{"formula": "OH-terminated amorphous SiO2 (4.1 OH nm⁻²)", "case": "band of the bend of OH bonded to Si (mixed with the rock of CH3 bonded to N; the higher in wavenumber of 2 such; 2 modes per cell) at the reacting site before the step O-H* + O-Hf(C5H5)(NMe2)2* → (O)2Hf(C5H5)(NMe2)* + HNMe2 (earlier: HfCp(NMe2)3 binds at O-H and loses NMe2 as HNMe2), simulation cell of 1.5 nm²", "xc": "rev-vdW-DF2", "remark": "not checked against measurements; one small patch, and a learned potential made the glass", "infrared intensity per cell for polarization perpendicular to the surface [km/mol]": 14}
{"formula": "clean Si(001)-2×1", "case": "band of the Si-Sn stretch of SnH3 bonded to Si (mixed with the motion of the slab's own bonds; one mode per cell) at the reacting site after the step SnH4(g) → SnH3* + H* (at the two atoms of one dimer (bare Si and bare Si)), 2.4 nm² cell", "xc": "r2SCAN+rVV10", "remark": "not checked against measurements; this method's intensities are noisy on Si and Ge, and weak ones by twofold or more; the product may have lower forms; less sure, as it couples to atoms that were held", "infrared intensity per cell for polarization perpendicular to the surface [km/mol]": 0.6}
{"formula": "β-phase Si3N4 (0001) surface with areal densities of 6.0 NH2/nm² and 6.0 NH/nm²", "case": "band of the rock of CH3 bonded to C (mixed with the C-C stretch of CH2 bonded to C and Si; skeletal bend at Si bonded to C, two Cl and N; the higher in wavenumber of 2 such; one mode per cell) at the reacting site after the step N-H* + Si(nPr)Cl3 → N-Si(nPr)Cl2* + HCl, simulation cell of 1.5 nm²", "xc": "rev-vdW-DF2", "remark": "not checked against measurements; the product may have lower forms", "infrared intensity per cell for polarization perpendicular to the surface [km/mol]": 0.0}
{"formula": "hydroxylated m-HfO2(-111) with 2.3 terminal and 2.3 bridging OH groups per nm²", "case": "band of the bend of OH bonded to two Hf (the 3rd highest in wavenumber of 5 such; one mode per cell) at the reacting site after the step (O)2HfCl2* + H2O → (O)2HfCl(OH)* + HCl (earlier: HfCl4 binds at O-H and loses Cl as HCl, then the grafted group loses Cl as HCl to another O-H), simulation cell of 1.3 nm²", "xc": "PBEsol", "remark": "not checked against measurements; the product may have lower forms", "infrared intensity per cell for polarization perpendicular to the surface [km/mol]": 76}